Computed values

DFT (r2SCAN) run on GaPd6La2 (C2/m) finished: mean distance from Pd to its 10 nearest neighbours = 2.879 Å
DFT (r2SCAN) run on Zn2Pd3AgCa4 (C2) finished: mean distance from Pd to its 10 nearest neighbours = 2.934 Å, mean distance from Ag to its 10 nearest neighbours = 2.979 Å